First-principles data

Calculations on P21/m Ta2Se3(10-1) on Cmcm InVO4(001) with r²SCAN+rVV10 (remark: this method failed a lab check: work of separation) yield a work of separation W_sep of 0.80 J/m^2.
Calculations on the BaF2(111) [Fm-3m]/WN(0001) [P-6m2] interface with r²SCAN+rVV10 (remark: this method missed its lab check) yield an out-of-plane static permittivity of the film's bulk crystal of 7.33 and a bulk electronic dielectric constant of the film material normal to the interface of 2.30.
Calculations on the BaNiF6(10-10) [R-3m]/Zr3GeO8(001) [I-42m] heterointerface with r²SCAN+rVV10 with HSE06 band edges yield a valence band step from Zr3GeO8 to BaNiF6 of -2.38 eV and a conduction band step from Zr3GeO8 to BaNiF6 of -4.12 eV.
Calculations on the Si0.5Ge0.5/Si(001) heterojunction with Al on an interfacial Ge or Si site (1.69×10¹⁴ cm⁻²) with r²SCAN (remark: the alloy is an ordered stand-in) yield a ΔE (substituting for Si in Si0.5Ge0.5 atomic layer 2, relative to the main interface site) of 0.00 eV, a site energy when replacing germanium in the interior of Si0.5Ge0.5, with the main interface site taken as zero of 0.00 eV and a site energy when replacing silicon in the interior of Si0.5Ge0.5, with the main interface site taken as zero of -0.06 eV.